Computed values

formula  symmetry  case  functional  remark  result
one Ne atom on free-standing graphene with a four-atom hole (one C and its three neighbours)  -  -  HSE06-D3(BJ) on r2SCAN+rVV10 geometries  r2SCAN+rVV10 missed its lab check on the few such cases measured  adsorption energy (in its physisorption well, negative if bound) -0.024 eV
Pmc21 MgZnO₂ doped with 2.6×10^21 cm^-3 Zr on Zn sites (12.5% substitution)  -  ordered alloy, periodic array of neutral dopants, at the undoped r2SCAN lattice, no spin-orbit coupling  r2SCAN meta-GGA  not checked against measurements; the host is distorted throughout the cell; the valence band edge is ill-defined  theoretical mean energy of the impurity band in the gap (above the valence band edge) 1.83 eV; theoretical bottom of the impurity band in the gap (above the valence band edge) 1.30 eV; theoretical top of the impurity band in the gap (above the valence band edge) 2.04 eV; filling of the impurity band in the gap 100 %; share on Zr of the impurity band in the gap 2 %; share on Zr's neighbors of the impurity band in the gap 2 %
isolated V atom on a single MoSe₂ layer  -  -  r2SCAN+rVV10  this method missed its lab check on metal adatoms  adsorption energy from the free atom (negative if bound) -1.959 eV
hydroxylated (101) face of α-cristobalite SiO₂ with 4.9 OH nm⁻² present as single silanols  -  band of the Hf-O stretch of OH bonded to Hf (one mode per cell) at the reacting site before the step Hf-O-H* + Zr(NMe2)4 → Hf-O-Zr(NMe2)3* + HNMe2 (earlier: HfCl4 binds at O-H and loses Cl as HCl, then H2O replaces the grafted group's Cl with OH, releasing HCl (three times)), 1.6 nm² cell  r2SCAN+rVV10  such values missed their lab check in r2SCAN+rVV10; less sure, as it couples to atoms that were held  harmonic wavenumber 702 cm-1; harmonic wavenumber with D in place of H 678 cm-1
MgAl₂O₄ in the amorphous state  -  one Kr atom, at one cell's bottleneck, centred 0.8 Å from the nearest atom of the undisturbed glass, closest contact Kr to Al 2.43 Å  transition-state theory on r2SCAN+rVV10  not checked against measurements; a learned potential made the glass; bonds of the glass change; a lower path may be missing; uncertain by an order of magnitude or more; a real film may be far more permeable  log10 of the permeability in mol/(m s Pa) (that cell's, dilute gas, 25 °C) -113.0; log10 of the permeability in mol/(m s Pa) (that cell's, dilute gas, 200 °C) -76.6; log10 of the permeability in mol/(m s Pa) (that cell's, dilute gas, 400 °C) -58.2
intermediate of the gas-phase ligand exchange between MoF₅ and Al(N(CH₃)₂)3 giving Mo(N(CH₃)₂)F₄ and Al(N(CH₃)₂)2F  -  doublet, with both the old and the new bonds  ωB97M-V//ωB97X-D3(BJ)  not checked against measurements  enthalpy at 298 K relative to the separated reactants -215.9 kJ/mol
La,Cl-codoped t-ZrO₂ (P42/nmc) with 6.25% La on the cation sublattice and 3.12% Cl on the anion sublattice  -  stress-free, one quasi-random Zr30La2O62Cl2 cell  HSE06 hybrid DFT  not checked against measurements; the tetragonal cell is distorted, and is tetragonal only on average  theoretical band gap (counting any defect levels) 5.33 eV
NiSi₂  Fm-3m  gallium diffusion by exchange with a vacancy, on Si's site, paired with a vacancy of Si  RPBE on r2SCAN geometries  not checked against measurements; an upper bound; activation energies built on it missed their lab check  migration barrier (in all three dimensions) 1.19 eV; top of the highest hop in which the guest moves (above the lowest guest-vacancy pair) 0.60 eV
GaAs  -  Ga_As–B_Ga, charge -1, spin 1/2, about Cs symmetry, nucleus: Ga with 3 As at 2.46 to 2.52 Å and 1 Ga at 2.52 Å, 2.52 Å from the atom with the most spin, mean of 2 alike  HSE06 hybrid DFT  -  net spin on the atom (in its Voronoi cell) 0.150 electrons; net s spin on the atom (in its PAW sphere) 0.037 electrons; net p spin on the atom (in its PAW sphere) 0.099 electrons; net d spin on the atom (in its PAW sphere) 0.007 electrons
H-passivated Si(100)-2×1 surface made up of H–Si–Si–H dimers  -  band of the symmetric C-H stretch of CH3 bonded to C (6 modes per cell) at the reacting site after the step Si-H* + Hf(NEt2)4 → Si-Hf(NEt2)3* + HNEt2, 1.2 nm² cell  rev-vdW-DF2  the product may have lower forms  mean length of the stretching bonds 1.103 Å
amorphous-phase Ru₄₈Al₁₂O₄₀  -  melt-quenched, atoms at rest  PBEsol + Kubo-Greenwood  the same calculation in r2SCAN missed its lab check on glasses; the true value may be far higher, owing to localization; its elements have begun to separate, so it may depend on the cell's size; a learned potential made the glass  residual resistivity 291 μΩ cm
HF₂⁻ attack on a Sn(OH)-OSnOH cluster representing SnO with Sn–O bond rupture in aqueous medium  -  3 further explicit waters, etchant at 1 mol/L, a path on which the metal first binds the new group  ωB97M-V/SMD//B3LYP-D4  this method missed its lab check; includes the metal's uptake of water; the metal may hold too few waters; forms with a further bridge, which can be much lower, were left out  electronic energy of the reactant complex relative to the separated reactants -148.6 kJ/mol; electronic energy of the first transition state relative to the separated reactants (Sn-F forms and H transfer) -120.3 kJ/mol; electronic energy of the first intermediate relative to the separated reactants (with the bond whole and a new group other than water on the metal) -164.4 kJ/mol; electronic energy of the second transition state relative to the separated reactants (Sn-F forms and Sn-O breaks) -149.2 kJ/mol; electronic energy of the second intermediate relative to the separated reactants (with the bond whole and a new group other than water on the metal) -191.6 kJ/mol; electronic energy of the product complex relative to the separated reactants -163.9 kJ/mol
single Zn atom on freestanding monolayer 1H-MoS₂ with a top-and-bottom S pair both substituted by O  -  -  RPBE on r2SCAN+rVV10 geometries  not checked against measurements  barrier to pass through the sheet from where it lands 5.58 eV
Ru(EtCp)2 adsorbed on bare hexagonal La2O3(0001)  -  coverage 0.83 per nm², intact  r2SCAN+rVV10  -  deformation energy of the surface 0.02 eV; deformation energy of the adsorbate 0.05 eV; interaction energy of the deformed adsorbate and surface -1.01 eV; nonlocal dispersion term of the adsorption energy -0.70 eV
F(ads) on the Cu (100) facet  -  1.7 F atoms/nm², most stable site  rev-vdW-DF2  this method missed its lab check on pure metals; has an imaginary mode, so a lower structure may lie near  adsorption energy (F taken from gaseous HF minus ½ H2, negative if exothermic) -0.38 eV
hydroxylated α-Al₂O₃(0001) surface with 15.3 bridging OH groups per nm²  -  band of the symmetric C-H stretch of CH3 bonded to O (2 modes per cell) at the reacting site after the step O-H* + SiPh(OMe)3 → O-SiPh(OMe)2* + MeOH, 1.4 nm² cell  r2SCAN+rVV10  not checked against measurements; the product may have lower forms  infrared intensity (per cell, field normal to the surface) 53 km/mol
bixbyite Y₂O₃  -  Sb_Y center, on the Y site with 6 O neighbours at a mean 2.28 Å, net spin 1 μB at charge -1 and 0 μB at charge -2  HSE06 hybrid DFT  one charge is never the lowest (negative U); the host also self-traps holes; such energies were too low in their lab check  vertical emission energy if radiative (hole capture at charge -2) 3.14 eV; vertical photoionization energy (hole release from charge -1) 5.39 eV
bare Mo(110)  -  C atom (bonded to 3 H and N; one of 3 alike) of intact adsorbed AlH3(NMe3), coverage 0.89 per nm²  PBEsol ΔSCF on r2SCAN+rVV10 geometries  not checked against measurements; at best metastable, as a reacted form is lower; the hole is probably overscreened in this small cell; a charge-transfer final state, so the main line may lie higher  core-level C 1s binding-energy shift (relative to C bonded to 3 H and N in gaseous AlH3(NMe3), after adding the adsorbate-free surface's work function) 0.02 eV
beta-Ga₂O₃  -  Li_Ga center, charge 0, spin 1, on the Ga site with 4 O at a mean 1.84 Å, about C1 symmetry, nucleus: O with 2 Ga at 1.89 to 2.01 Å and 1 Li at 1.94 Å, 2.98 Å from the atom with the most spin  PBEsol on HSE06 geometries  -  isotropic ¹⁷O hyperfine coupling a -15.4 MHz; axial ¹⁷O hyperfine coupling b (A∥ = a + 2b) -47.4 MHz; quadrupole coupling eQVzz/h of ¹⁷O -7.79 MHz; net spin on the atom (in its Voronoi cell) 0.635 electrons
Ti(OiPr)4 adsorbed on Si0.5Ge0.5(100), with OH on each dimer's Si and H on its Ge, on alternate sides of the row  -  coverage 0.41 per nm², intact  r2SCAN+rVV10  one random arrangement of the alloy  net Bader charge on the adsorbate 0.04 e; vacuum level shift on adsorption -0.41 eV
bare Rh(111)  -  band of the C-O stretch of CO bonded to three Rh (one mode per cell) at the reacting site after the step CoCp(CO)2 → Co(C5H5)(CO)* + CO*, 1.0 nm² cell  rev-vdW-DF2  not checked against measurements; the product may have lower forms  infrared intensity (per cell, field normal to the surface) 51 km/mol
P on S's site in free-standing monolayer MoS2 (2H) under 2% biaxial tension  -  -  rev-vdW-DF2  -  most stable charge with Fermi level in mid gap -1 e
ZrO₂(-111) (monoclinic, hydroxylated, bridging OH at 4.5 nm⁻²)  -  N atom (bonded to 3 C, and to Zr of the surface) of intact adsorbed NMe3, coverage 0.75 per nm²  HSE06 ΔSCF on r2SCAN+rVV10 geometries  not checked against measurements  core-level N 1s binding-energy shift (relative to N bonded to 3 C in gaseous NMe3) -0.22 eV
Al(iPr-amd)(C2H5)2 adsorbed on Al-terminated NiAl(100)  -  iPr-amd: N,N'-diisopropylacetamidinate  detailed balance with unit sticking on rev-vdW-DF2  this method missed its lab check on binding energies; a bond is so stretched that an adsorbate may be little more than its pieces  log10 of the desorption rate constant in s⁻¹ (200 °C) -1.0; log10 of the desorption rate constant in s⁻¹ (300 °C) 3.1; log10 of the desorption rate constant in s⁻¹ (400 °C) 5.9
F-terminated m-HfO₂(-111) (18.3 F nm⁻²)  -  C atom (bonded to 2 H and 2 C) of intact adsorbed EtCOOH, coverage 0.76 per nm²  r2SCAN ΔSCF on r2SCAN+rVV10 geometries  not checked against measurements; the surface is metastable, as it has a lower form; a bond of the surface opens  core-level C 1s binding-energy shift (relative to C bonded to 2 H and 2 C in gaseous EtCOOH) 0.26 eV; initial-state part of the C 1s shift (relative to C bonded to 2 H and 2 C in gaseous EtCOOH) 1.24 eV; final-state (screening) part of the C 1s shift (relative to C bonded to 2 H and 2 C in gaseous EtCOOH) -0.98 eV
HfB₂  P6/mmm  Cl bound to the B vacancy, Cl next to 1 B  r2SCAN meta-GGA  -  shortest Cl-B distance 1.75 Å; distance of Cl from the nearest ideal B site (a vacated one) 0.48 Å
monoclinic P21/c polymorph of HfO₂ doped with yttrium (12.5% of metal sites, each cation plane normal to the polar phase's b axis filled before the adjacent one is started) and compensated by oxygen vacancies (3.12% of oxygen sites)  -  stress-free, Hf28Y4O62 cell  HSE06 on r2SCAN+rVV10 geometries  not checked against measurements  energy relative to the polar Pca21 phase -36.8 meV per formula unit
amorphous ternary oxide containing gallium and zinc in a mole ratio of 2 to 1  -  O atom (bonded to 3 Ga; 2.78 Å from the defect) at interstitial H (charge -1; as H on metal; nearest metals Ga at 1.6 Å, Ga at 2.7 Å, Zn at 2.8 Å, Zn at 3.0 Å and Ga at 3.0 Å)  r2SCAN meta-GGA  not checked against measurements; a learned potential made the glass; usually not the lowest form at this charge; includes a lasting rearrangement of the glass; without the cell's charged background, about 0.2 eV higher per unit of positive charge; with the core hole its sign may differ  initial-state O 1s binding-energy shift (relative to its element's mean in the defect-free film) -0.17 eV; initial-state O 1s binding-energy shift (relative to the same atom without the defect) -0.18 eV
the gas-phase silylation WOF4 + SiHCl3 → WO(SiCl3)F3 + HF  -  -  transition-state theory with Eckart tunneling on r2SCAN-D4//ωB97X-D3(BJ) (ωB97X-V for some structures)  not checked against measurements  log10 of the rate constant in cm³ molecule⁻¹ s⁻¹ (100 °C, high-pressure limit) -41.3; log10 of the rate constant in cm³ molecule⁻¹ s⁻¹ (200 °C, high-pressure limit) -35.7; log10 of the rate constant in cm³ molecule⁻¹ s⁻¹ (300 °C, high-pressure limit) -32.0; log10 of the rate constant in cm³ molecule⁻¹ s⁻¹ (400 °C, high-pressure limit) -29.4
Si–Si bond rupture on H₂O attack in aqueous medium (silicon represented by the cluster SiH₂(SiH₃)–SiH₃)  -  no further explicit waters, etchant at 1 mol/L, direct path with no adduct  PBE0-D3(BJ)/SMD//B3LYP-D4  this method missed its lab check  Gibbs energy barrier at 25 °C (largest rise from the reactants or any minimum reached first) 176.7 kJ/mol; log10 of the Eyring rate per bond in s⁻¹ (25 °C, in pure water) -18.2
(111)Si/SiO₂ structure  -  O atom (bonded to 2 Si at 1.60 Å with an angle of 134°; 3.0 Å from the defect's centre; 5.2 Å into the amorphous SiO2 from the other interface) at interstitial H (charge -1; 6.0 Å into the amorphous SiO2 from the interface) in a stack  PBEsol ΔSCF on HSE06 geometries  atoms' shifts narrowly missed their lab check; one small model of the interface  core-level O 1s binding-energy shift (relative to the same atom without the defect) -0.68 eV; initial-state part of the O 1s shift (relative to the same atom without the defect) -0.66 eV; final-state (screening) part of the O 1s shift (relative to the same atom without the defect) -0.02 eV
tetragonal rutile SnO₂  -  In_Sn–In_Sn, charge +1, spin 3/2, about C1 symmetry, nucleus: Sn with 6 O at 2.01 to 2.17 Å, 3.79 Å from the atom with the most spin  PBEsol on HSE06 geometries  a lower, rearranged state exists; a state with opposed spins is lower; the ground state is unsure; not a gapped ground state in this method; the isotropic part lacks core polarization  isotropic ¹¹⁹Sn hyperfine coupling a 52.5 MHz; axial ¹¹⁹Sn hyperfine coupling b (A∥ = a + 2b) 1.16 MHz